When a surface In atom (bonded to 3 P, and to Cl of the adsorbate; 0.5 Å below the adsorbate-free surface's top heavy atom) beside intact adsorbed SiMe3Cl on bare InP(110) (coverage 0.68 per nm²) is calculated with HSE06 ΔSCF on r²SCAN+rVV10 geometries (remark: its lab check passed, but had no case like this), the In 3d5/2 CLS relative to the substrate component is 0.26 eV.